First-principles data

* MoSe6Te2W3 (space group P-6m2, No. 187), neutral tungsten self-interstitial (W_i), 36-atom supercell, elemental reference states: rev-vdW-DF2 (remark: doubtful: the cells may differ in a second way, such as a distortion that only some of them made, so their differences needn't come from the stated change) defect formation energy 3.15 eV
* STeW (space group P-6m2, No. 187), neutral tungsten vacancy (V_W) (next to 6 S), 36-atom supercell, elemental reference states: rVV10 defect formation energy 4.19 eV
* GeMgO6SiZn (space group R3, No. 146), neutral germanium antisite on the magnesium site (Ge_Mg), 40-atom supercell, elemental reference states: r2SCAN (remark: doubtful: it includes the strain energy of another functional's geometry) defect formation energy 5.79 eV
* magnesium zinc oxide Mg5ZnO6 (space group P-6m2, No. 187), neutral oxygen vacancy (V_O) (site 2 of 4), 36-atom supercell, elemental reference states: revTPSS (remark: doubtful: it includes the strain energy of another functional's geometry) defect formation energy 6.35 eV
* AlAs4Ga4P (space group Cm, No. 8), neutral gallium vacancy (V_Ga) (site 1 of 4), 30-atom supercell, elemental reference states: PBEsol defect formation energy 3.42 eV
* gallium aluminum oxide GaAlO3 (space group Cm, No. 8), neutral oxygen vacancy (V_O) (next to 3 Al), 30-atom supercell, elemental reference states: RPBE (remark: doubtful: it includes the strain energy of another functional's geometry) defect formation energy 6.07 eV
* C2Hf3N3Zr2 (space group Cm, No. 8), neutral hafnium vacancy (V_Hf) (site 1 of 3), 30-atom supercell, elemental reference states: PET-OMat-S (machine-learned potential) defect formation energy 4.76 eV
* HfZr2TiO8 (space group I-4), neutral Zr vacancy (4-fold site), 24-atom cell, from the pure elements: MACE-MPA-0 (machine-learned potential) defect formation energy 13.86 eV